Simulation summary

DFT-PBEsol gives Ni3AuSn2 in P63/mmc (+0.75% biaxial strain in the (0001) plane) a density of electronic states g(E) within roughly 0.4 eV on either side of the Fermi level of 0.536 states/eV per atom, an E$_{strained}$ − E$_{unstrained}$ of 1.598 meV atom⁻¹ and a mean in-plane stress (negative in compression) of 2.124 GPa.